First-principles data

Sr-doped Pbcn HfO2 with 3.12% of the cation sites substituted, charge-compensating vacancies on 1.56% of the O sites and additional uncompensated vacancies on 3.12% of the O sites, fully relaxed Hf31SrO61 supercell, one special quasi-random structure
functional: r2SCAN+rVV10
remark: an electronic state is unsure
volume per cation: 36.20 Å3

wurtzite ZnO alloyed with Na and Al at 8.33% and 8.33% of the cation sites, respectively, zero external stress, single Zn40Na4Al4O48 SQS cell, lowest-lying free (unconstrained) switching path found, 48-f.u. cell
functional: r2SCAN+rVV10
V‡ per cation site: 24.01 Å3
ratio of lattice constants c/a at the transition state: 1.601
calculated energy gap (at the transition state): 1.26 eV

Sr/W co-doped orthorhombic Pbcn HfO2 with 6.25% Sr and 6.25% W on the cation sites, fully relaxed Hf28Sr2W2O64 supercell, one special quasi-random structure
functional: r2SCAN+rVV10
volume per cation: 36.17 Å3

wurtzite Al0.67Sc0.33N alloyed with Zn and Si at 8.33% and 8.33% of the cation sites, respectively, fully relaxed, one Al24Sc16Si4Zn4N48 SQS, uniform switching through the layered hexagonal (P6_3/mmc) structure
functional: r2SCAN+rVV10
V‡ per cation site: 21.94 Å3
ratio of lattice constants c/a at the transition state: 1.268
calculated energy gap (at the transition state): 1.74 eV

polar Pca2₁ Hf0.5Zr0.5O2 containing Lu on 6.25% of cation sites together with compensating O-site vacancies on 1.56% of O sites, (111) film, +2% biaxial strain, Hf15Zr15Lu2O63 SQS cell, homogeneous polarization switching via the tetragonal phase
functional: r2SCAN+rVV10
V‡ per cation site: 34.19 Å3
calculated energy gap (at the transition state): 4.09 eV

polar orthorhombic (Pca21) Hf0.5Zr0.5O2 with Sn on 6.25% of the cation sites, (001) film at -2% biaxial strain, one quasi-random Hf15Zr15Sn2O64 cell, lowest unconstrained path found for polarization reversal in 32 formula units
functional: r2SCAN+rVV10
V‡ per cation site: 32.68 Å3
calculated energy gap (at the transition state): 4.39 eV

polar Pca2₁ Hf0.5Zr0.5O2 containing Sr on 6.25% of cation sites together with compensating O-site vacancies on 3.12% of O sites, (001) film, -2% biaxial strain, Hf15Zr15Sr2O62 SQS cell, homogeneous polarization switching via Pbcm with O crossing the cation planes
functional: r2SCAN+rVV10
V‡ per cation site: 32.98 Å3
calculated energy gap (at the transition state): 3.78 eV

P42/nmc-phase HfO2 whose cation sites are 12.5% Y and whose O sites are 3.12% vacant, the vacancies compensating the dopant, on a (001) polar-phase template at -2% epitaxial strain, in its own energetically favored orientation, one Hf28Y4O62 quasirandom configuration
functional: r2SCAN+rVV10
remark: the tetragonal cell is distorted, and is tetragonal only on average
volume per cation: 32.91 Å3
mean of the two in-plane normal stresses (positive in tension): -5.7 GPa

h-BN-like bulk Al0.75Sc0.25N (layers kept flat) with 2.08% cation-site Si and 2.08% anion-site C substitution, fully relaxed Al35Sc12SiCN47 supercell, one special quasi-random structure
functional: r2SCAN+rVV10
volume per cation: 21.20 Å3
c-to-a ratio: 1.259

wurtzite AlN with Zr on 6.25% of the cation sites and compensating vacancies on 2.08% of the cation sites, (0001) film at -1% biaxial strain, one quasi-random Al44Zr3N48 cell, lowest unconstrained path found for polarization reversal in 48 formula units
functional: r2SCAN+rVV10
V‡ per cation site: 21.40 Å3
ratio of lattice constants c/a at the transition state: 1.631
calculated energy gap (at the transition state): 2.71 eV

wurtzite AlN with Mg on 16.7% of the cation sites and Hf on 16.7% of the cation sites, (0001) film at +1% biaxial strain, one quasi-random Al32Mg8Hf8N48 cell, uniform polarization reversal through the layered hexagonal structure
functional: r2SCAN+rVV10
V‡ per cation site: 20.64 Å3
ratio of lattice constants c/a at the transition state: 1.365
calculated energy gap (at the transition state): 1.23 eV

wurtzite ZnO with S on 4.17% of the anion sites, stress-free, Zn48O46S2 cell, uniform polarization reversal through the layered hexagonal structure
functional: r2SCAN+rVV10
V‡ per cation site: 23.00 Å3
ratio of lattice constants c/a at the transition state: 1.320
calculated energy gap (at the transition state): 1.25 eV